Calculated properties

Task: estimate the r²SCAN on r²SCAN+rVV10 geometries result for one He atom in amorphous Sc2O3 (remark: not checked against measurements; a learned potential made the glass).
Answer: solution energy at the lowest site (from the free gas, negative if bound, median over 5 cells) 0.53 eV

Q: What does rev-vdW-DF2 on r²SCAN+rVV10 geometries give for one N2 molecule in amorphous Si44O66 cell representing SiOₓ at x = 1.5 (remark: not checked against measurements; the glass is a bond-switching model; in some cells a lower site may be missing)?
A: The solution energy at the lowest site (from the free gas, negative if bound, median over 5 cells) is -0.25 eV.

Task: estimate the r²SCAN+rVV10 result for one Kr atom in a-InGaZnO4 (remark: not checked against measurements; a learned potential made the glass; in some cells the energy may include a settling of the glass).
Answer: solution energy at the lowest site (from the free gas, negative if bound, median over 5 cells) 1.68 eV and solution energy at the lowest site with zero-point energy (from the free gas, negative if bound, median over 5 cells) 1.71 eV

Task: estimate the PBE0-D3(BJ) on r²SCAN+rVV10 geometries result for one Ne atom in a-TiSi2O6 (remark: not checked against measurements; a learned potential made the glass; in some cells counted from a lower form of the glass).
Answer: solution energy at the lowest site (from the free gas, negative if bound, median over 5 cells) -0.10 eV

Q: What does r²SCAN+rVV10 give for one H2 molecule in a-Y2O3 (remark: not checked against measurements; a learned potential made the glass; for the intact gas, which may also react with the glass; in some cells counted from a lower form of the glass)?
A: The solution energy at the lowest site (from the free gas, negative if bound, median over 5 cells) is 0.01 eV and the solution energy at the lowest site with zero-point energy (from the free gas, negative if bound, median over 5 cells) is 0.17 eV.